DFT results

low-density a-InGaZnO4 model with ρ = 5.24 g·cm⁻³, O atom (bonded to 2 In and 1 Ga at 1.84 to 2.38 Å), pristine structure from quench run 8 by HSE06 on r2SCAN geometries (remark: such values missed their lab check; a learned potential made the glass) → quadrupole coupling C_Q of ¹⁷O 5.28 MHz